amorphous InGaZnO4 generated with a cooling rate of 3 K/ps, Zn atom (bonded to 4 O; 3.51 Å from the defect) at an O vacancy holding one H (charge -1; as H on metal; the missing O was bonded to 1 Ga and 3 Zn; nearest metals Zn at 2.0 Å, Ga at 2.0 Å, In at 2.1 Å, Zn at 2.8 Å and Ga at 2.9 Å) / r2SCAN (remark: such values missed their lab check; a learned potential made the glass; metals trap two of the electrons, and in HSE06 such forms are almost never as stable as charge +1; the sign means little, as η is near 1) / QCC C_Q for Zn-67: 15.2 MHz / η (EFG): 0.96
amorphous InGaZnO_x (In/Ga/Zn molar ratio 1/3/2), Zn atom (bonded to 4 O; 2.45 Å from the defect) at interstitial H (charge +1; as a hydroxyl; nearest metals Zn at 2.4 Å, Zn at 2.5 Å, In at 2.6 Å, Ga at 2.6 Å and In at 2.7 Å) / r2SCAN (remark: such values missed their lab check; a learned potential made the glass) / QCC C_Q for Zn-67: 27.9 MHz / η (EFG): 0.19
amorphous InGaZnO_x (In/Ga/Zn molar ratio 5/1/6), Zn atom (bonded to 4 O at 1.94 to 2.00 Å), pristine, quenched model 4 / LAK on r²SCAN geometries (remark: such values missed their lab check; a learned potential made the glass) / QCC C_Q for Zn-67: 22.9 MHz
amorphous In-Ga-Zn oxide (In:Ga:Zn = 1:3:6), Zn atom (neighbours O at 1.84, 1.91 and 1.95 Å; nearest metal Zn at 2.90 Å; 2.45 Å from the defect) at an O vacancy (charge +2; the missing O was bonded to 1 In, 1 Ga and 1 Zn; nearest metals Ga at 2.3 Å, Zn at 2.4 Å, In at 2.5 Å, Ga at 2.7 Å and Zn at 3.2 Å) / LAK on r²SCAN geometries (remark: such values missed their lab check; a learned potential made the glass) / QCC C_Q for Zn-67: 48.3 MHz / η (EFG): 0.59
amorphous In-Zn-O with In:Zn = 1:3, Zn atom (bonded to 4 O; 3.84 Å from the defect) at interstitial H (charge -1; as H on metal; nearest metals Zn at 1.6 Å, Zn at 1.8 Å, In at 2.2 Å, Zn at 2.6 Å and Zn at 3.4 Å) / LAK on r²SCAN geometries (remark: such values missed their lab check; a learned potential made the glass; usually not the lowest form at this charge; includes a lasting rearrangement of the glass) / QCC C_Q for Zn-67: 12.2 MHz
amorphous In-Ga-Zn oxide (In:Ga:Zn = 4:2:3), Zn atom (bonded to 4 O; 2.47 Å from the defect) at interstitial H (charge -1; as a hydroxyl; nearest metals Ga at 2.3 Å, Zn at 2.5 Å, Zn at 2.5 Å, Zn at 2.5 Å and Ga at 2.6 Å) / LAK on r²SCAN geometries (remark: such values missed their lab check; a learned potential made the glass; it may ionize in a larger cell; metals trap two of the electrons, and in HSE06 such forms are almost never as stable as charge +1) / QCC C_Q for Zn-67: -16.2 MHz
amorphous In-Ga-Zn oxide (In:Ga:Zn = 4:1:1), Zn atom (bonded to 4 O; 3.74 Å from the defect) at an O vacancy (charge 0; the missing O was bonded to 1 In, 1 Ga and 2 Zn; nearest metals Ga at 1.6 Å, In at 1.7 Å, Zn at 2.4 Å, Zn at 2.5 Å and Zn at 3.5 Å) / LAK on r²SCAN geometries (remark: such values missed their lab check; a learned potential made the glass) / QCC C_Q for Zn-67: 29.0 MHz
amorphous InGaZnO_x (In/Ga/Zn molar ratio 2/1/3), Zn atom (bonded to 4 O at 1.94 to 2.21 Å), pristine, quenched model 1 / HSE06 on r²SCAN geometries (remark: such values missed their lab check; a learned potential made the glass) / QCC C_Q for Zn-67: 28.7 MHz
amorphous In-Zn oxide (In:Zn = 1:5), Zn atom (bonded to 5 O at 1.95 to 2.24 Å), defect-free, quenched sample 2 / r2SCAN (remark: such values missed their lab check; a learned potential made the glass) / QCC C_Q for Zn-67: -18.0 MHz / η (EFG): 0.70
amorphous Ga-Zn-O with Ga:Zn = 1:5, Zn atom (bonded to 4 O; 2.86 Å from the defect) at interstitial H (charge +1; as a hydroxyl; nearest metals Ga at 2.3 Å, Zn at 2.6 Å, Ga at 2.7 Å, Zn at 2.9 Å and Zn at 3.1 Å) / LAK on r²SCAN geometries (remark: such values missed their lab check; a learned potential made the glass) / QCC C_Q for Zn-67: 6.6 MHz
amorphous InGaZnO_x (In/Ga/Zn molar ratio 2/1/1), Zn atom (bonded to 3 O; to 4 O without the defect; 3.50 Å from the defect) at an O vacancy holding one H (charge -1; as H on metal; the missing O was bonded to 2 In and 1 Ga; nearest metals Ga at 1.5 Å, In at 1.7 Å, In at 2.3 Å, Ga at 3.8 Å and In at 3.9 Å) / HSE06 on r²SCAN geometries (remark: such values missed their lab check; a learned potential made the glass; metals trap two of the electrons, and in HSE06 such forms are almost never as stable as charge +1) / QCC C_Q for Zn-67: 49.0 MHz
amorphous InGaZnO_x (In/Ga/Zn molar ratio 2/3/1), Zn atom (bonded to 4 O; 2.27 Å from the defect) at an O vacancy (charge +2; the missing O was bonded to 1 In, 2 Ga and 1 Zn; nearest metals Ga at 1.9 Å, Ga at 2.2 Å, Zn at 2.3 Å, In at 2.7 Å and Ga at 3.0 Å) / r2SCAN (remark: such values missed their lab check; a learned potential made the glass) / QCC C_Q for Zn-67: -31.1 MHz / η (EFG): 0.27